[r²SCAN-L] tetragonal triniobium aluminide (#123): DOS near EF (about ±0.2 eV) = 0.681 states/eV per atom
[HSEsol] trigonal NiPd₃InSb (#156): DOS near EF (about ±0.2 eV) = 0.351 states/eV per atom
[LDA] trigonal SrPd₂O₆ (#162): DOS near EF (about ±0.2 eV) = 1.096 states/eV per atom
[HSE06] tetragonal RhPdP (#129), on the lattice of RhPdAs: DOS near EF (about ±0.2 eV) = 0.136 states/eV per atom, G_Hill = 42.33 GPa, E_VRH = 111.3 GPa, c11 = 173.6 GPa, c12 = 98.33 GPa, c13 = 34.64 GPa
[HISS] YPd5Al4 (P4/mmm), +1.5% uniaxial strain along [100], other dimensions held (remark: doubtful): DOS near EF (about ±0.2 eV) = 0.304 states/eV per atom
[LDA] orthorhombic Au₃Cu (#59): DOS near EF (about ±0.2 eV) = 0.302 states/eV per atom
[r2SCAN] TlRhSe2 (R-3m), on the lattice of KRhSe2: DOS near EF (about ±0.2 eV) = 0.303 states/eV per atom, mean Fermi speed = 3.411 10⁵ m/s
[vdW-DF-C09] triclinic AuHSe (#2): DOS near EF (about ±0.2 eV) = 0.484 states/eV per atom
[LDA (VWN)] rhombohedral Cu₂Te₃ (#166): DOS near EF (about ±0.2 eV) = 0.560 states/eV per atom
[mTASK] trigonal BaIrPtSe₆ (#149): DOS near EF (about ±0.2 eV) = 0.798 states/eV per atom
[sX-LDA] trigonal SrLaZn₂Si₂ (#164), +1.5% biaxial strain in the (0001) plane: DOS near EF (about ±0.2 eV) = 0.395 states/eV per atom
[r²SCAN+SOC] Ta5C3P2 (R-3m): DOS near EF (about ±0.2 eV) = 0.255 states/eV per atom